We ran DFT-r2SCAN on Heusler Co$_{2}$MnSi (under biaxial strain of +1.2% in the (001) plane) and found that its total magnetic moment per atom is 1.25 μB/atom. Measurements on unstrained Co2MnSi (full-Heusler, Fm-3m) find a saturation moment per atom of 1.27 μB (bulk). When MoCo7 [Pmmm] is calculated with DFT-r2SCAN, the total magnetic moment per atom is 1.56 μB/atom. When Fe$_{6}$Ge$_{4}$Si$_{2}$Ti [P6/mmm, hexagonal] (uniaxially strained by +3% along [1$\bar{1}$00], zero transverse strain) is calculated with DFT-HSE06, the total magnetic moment per atom is 0.01 μB/atom. We ran MVS on Co6PdGe4 [P3m1] and found that its total magnetic moment per atom is 0.63 μB/atom. We ran DFT-r2SCAN on PtCo2PdNi4 [P-4m2] and found that its total magnetic moment per atom is 0.95 μB/atom. When ReTa$_2$S$_4$Se$_2$ [#156] is calculated with r2SCAN+D3(BJ) (remark: doubtful), the total magnetic moment per atom is 0.14 μB/atom. When Te$_{6}$TiVZr [Cm, monoclinic] ((001)-plane biaxial strain: +1.6%, cell clamped out of plane) is calculated with r2SCAN+rVV10, the total magnetic moment per atom is 0.20 μB/atom. When ordered Hf$_{0.5}$Ti$_{0.5}$Au [C2/m, monoclinic] is calculated with DFT-r2SCAN, the total magnetic moment per atom is 0.40 μB/atom. When ErPt$_{4}$Si$_{3}$Sr$_{2}$ [P$\bar{4}$m2, tetragonal] (under biaxial strain of -2% in the (001) plane) is calculated with DFT-PBEsol, the total magnetic moment per atom is 0.27 μB/atom. We ran r2SCAN+rVV10 on Ba3Mn2FeO9 [P3m1] (+1.5% biaxial strain in the (0001) plane) (remark: doubtful: the smearing may have much effect on the result) and found that its total magnetic moment per atom is 0.26 μB/atom. We ran r2SCAN+D3(BJ) on CuO$_{8}$V$_{3}$ [C2/m, monoclinic] (remark: doubtful: the result may have an error that comes from the set-up or the analysis) and found that its total magnetic moment per atom is 0.16 μB/atom. We ran DFT-r2SCAN on Co$_{2}$Hf$_{2}$InIr$_{2}$Pb [P$\bar{4}$m2, tetragonal] and found that its total magnetic moment per atom is 0.42 μB/atom. When Mn5Pt [Cmmm] (+1.12% shear strain between [001] and [100]) is calculated with DFT-HSE06, the total magnetic moment per atom is 0.00 μB/atom. When C$_{2}$F$_{6}$Fe$_{6}$Si [P$\bar{3}$1m, trigonal] (in the Ti$_{6}$SiC$_{2}$F$_{6}$ lattice) is calculated with rev-vdW-DF2, the total magnetic moment per atom is 0.82 μB/atom. We ran HSE12s on MnPd8 [I4/mmm] (spins alternating (101) planes) and found that its total magnetic moment per atom is 0.27 μB/atom. When Tl2MnSnTe4 [I-42m] is calculated with DFT (LDA), the total magnetic moment per atom is 0.00 μB/atom. We ran DFT-r2SCAN on CrCu$_{2}$Se$_{4}$Si [Pmn2$_{1}$, orthorhombic] (under biaxial strain of +2.4% in the (100) plane) and found that its total magnetic moment per atom is 0.50 μB/atom. We ran DFT-PBEsol on Co8PtIr [P3m1] and found that its total magnetic moment per atom is 1.36 μB/atom. We ran DFT-r2SCAN on Heusler MnRu$_{2}$Sb and found that its total magnetic moment per atom is 1.02 μB/atom. We ran DFT-HSE06 on FeIr$_{3}$ [P6$_{3}$/mmc, hexagonal] (remark: not the ground state) and found that its total magnetic moment per atom is 0.96 μB/atom. When Ag$_{2}$FeS$_{4}$Sn [Fmm2, orthorhombic] (under biaxial strain of -1% in the (001) plane) is calculated with DFT-PBEsol, the total magnetic moment per atom is 0.00 μB/atom. When Mn2FePd6 [Fmmm] (+1.5% shear strain between [100] and [010]) is calculated with DFT-PBEsol (remark: not the ground state), the total magnetic moment per atom is 1.39 μB/atom. When OsS2Br12 [C2/m] (at 1 GPa) is calculated with rVV10, the total magnetic moment per atom is 0.13 μB/atom. When Al$_{2}$Fe$_{3}$Ga [P$\bar{3}$m1, trigonal] is calculated with DFT-PBEsol, the total magnetic moment per atom is 0.34 μB/atom. When FeMnWZn [F$\bar{4}$3m, cubic] (in the WMnFeAl lattice) is calculated with OFR2, the total magnetic moment per atom is 0.22 μB/atom. When Co$_{6}$NiPd [Pm, monoclinic] (ordered, space group Pm, 56% unlike pairs) is calculated with DFT-HSE06, the total magnetic moment per atom is 1.55 μB/atom. When DyMnSb$_{2}$ [P4/nmm, tetragonal] is calculated with DFT-r2SCAN, the total magnetic moment per atom is 1.16 μB/atom. We ran DFT-PBEsol on Bi$_{2}$CuO$_{6}$Pt [R3, rhombohedral] and found that its total magnetic moment per atom is 0.10 μB/atom. We ran DFT-r2SCAN on xenotime erbium(III) phosphate and found that its total magnetic moment per atom is 0.50 μB/atom. We ran DFT-HSE06 on Dy$_{3}$GeLi$_{3}$Si$_{2}$ [P$\bar{6}$2m, hexagonal] (in the Dy$_{3}$Ag$_{3}$Si$_{2}$Ge lattice) and found that its total magnetic moment per atom is 1.67 μB/atom. When CoCuRbTe$_{2}$ [I$\bar{4}$m2, tetragonal] is calculated with DFT-PBEsol, the total magnetic moment per atom is 0.36 μB/atom. When FeNa$_{2}$RuSe$_{6}$ [R$\bar{3}$, rhombohedral] is calculated with DFT (LDA), the total magnetic moment per atom is 0.23 μB/atom.